First-principles data

HSE06 gives the (001) facet of strontium calcium indium nitride SrCaInN [Cmcm, #63] (4.9 Å thick film) (remark: doubtful: it includes the strain energy of another functional's geometry) a surface energy of 0.57 J/m². HSE06 predicts that the (001) facet of tantalum tungsten oxide Ta2WO6 [P42/mnm, #136] (8.5 Å thick film) (remark: doubtful: it includes the strain energy of another functional's geometry) has a surface energy of 2.13 J/m². PET-MAD-S 1.6 (machine-learned potential) gives the (110) surface of Mg2Y3Ag [P4/mmm] (5.2 Å film) a surface energy of 0.99 J/m². r²SCAN+SOC gives the (100) surface of Sc2MoSi2 [P4/mbm] (6.7 Å film) (remark: doubtful: it includes the strain energy of another functional's geometry) a surface energy of 2.34 J/m². PET-OMAD-S (machine-learned potential) gives a BaRu2BP(100) slab [I4mm, #107] (8.0 Å thick film) a surface energy of 1.75 J/m². r²SCAN+D3(BJ)-ATM gives the (110) facet of PdAu3Al intermetallic [C2/m, #12] (11.4 Å thick film) (remark: doubtful: it includes the strain energy of another functional's geometry) a surface energy of 1.44 J/m². SG4 gives the (10-10) facet of YSc2Al6 intermetallic [P6/mmm, #191] (13.4 Å thick film) (remark: doubtful: it includes the strain energy of another functional's geometry) a surface energy of 1.47 J/m². r2SCAN predicts that the (110) facet of La3ScZn4 intermetallic [P4/mmm, #123] (7.4 Å thick film) has a surface energy of 0.89 J/m². HISS gives the (101) facet of ZrW4Mo5 intermetallic [P4/mmm, #123] (12.4 Å thick film) (remark: doubtful: it includes the strain energy of another functional's geometry) a surface energy of 3.77 J/m². HSEsol predicts that the (001) facet of Pd3Cu2 intermetallic [P4/mmm, #123] (9.0 Å thick film) (remark: doubtful: it includes the strain energy of another functional's geometry) has a surface energy of 1.71 J/m². PBEsol predicts that the (11-20) facet of zirconium gallium carbide Zr2GaC [R3m, #160] (8.2 Å thick film) has a surface energy of 2.03 J/m². HISS predicts that the (010) facet of TiCoNi2Al2 intermetallic [Cmmm, #65] (18.6 Å thick film) (remark: doubtful: it includes the strain energy of another functional's geometry) has a surface energy of 1.51 J/m².